Calculated properties

formula	space group	system	functional	result
ordered Zn0.5Cd0.5S0.5Se0.25Te0.25	Fmm2, No. 42	-	Stillinger-Weber (force field)	average volume per atom 25.1 Å³ per atom
Zn2SnGeAs4	Aem2	-	r2SCAN	theoretical density 5.368 g cm⁻³; avg. NN distance rNN 2.450 Å; cell length a 8.161 Å; lattice parameter b 8.171 Å; c 11.54 Å
ordered Mg0.25Cd0.25Zn0.5O	I-4m2, No. 119	-	sX-LDA	calculated band gap Eg 1.90 eV
CuInSnTeSe3	P1, No. 1	-2.4% [010] uniaxial strain	PET-OMat-S (machine-learned potential)	strain energy 1.228 meV atom⁻¹; applied uniaxial stress (σ > 0 for tension) -0.576 GPa